DFT results

non-crystalline InGaZnO4, Zn atom (bonded to 4 O; 3.97 Å from the defect) at an O vacancy holding two H (charge +2; as one H on metal and a hydroxyl; the missing O was bonded to 1 In, 1 Ga and 1 Zn; nearest metals Zn at 1.9 Å, Ga at 2.0 Å, In at 2.5 Å, Ga at 2.7 Å and Ga at 3.1 Å) by HSE06 on r2SCAN geometries (remark: such values missed their lab check; a learned potential made the glass) => ⁶⁷Zn NQCC (C_Q) 30.3 MHz